Computed values

According to RPBE ΔSCF on r2SCAN+rVV10 geometries, a surface Ti atom (bonded to 5 N, and to C of the adsorbate; 0.1 Å above the adsorbate-free surface's top heavy atom; one of 2 alike) beside the adsorbed product of the step ZnEt* → Zn* + Et* (earlier: ZnEt2 dissociates at its bond to Et) on pristine TiN (100) facet (areal coverage of 0.86 per square nanometer) (remark: its lab check passed, but had no case like this; the product may have lower forms) has a Ti 2p3/2 chemical shift referenced to the substrate's own Ti 2p3/2 line of 0.28 eV. According to PBEsol ΔSCF on r2SCAN+rVV10 geometries, a surface Ti atom (bonded to 5 O, and to Si of the adsorbate; 1.2 Å below the adsorbate-free surface's top heavy atom) beside the adsorbed product of the step Si2Cl6 → SiCl3* + SiCl3* (SiCl3 = trichlorosilyl) on clean rutile TiO2(110) (areal coverage of 0.87 per square nanometer) (remark: its lab check passed, but had no case like this; the product may have lower forms; less sure for a transition metal in a compound) has a Ti 2p3/2 chemical shift referenced to the substrate's own Ti 2p3/2 line of -0.41 eV.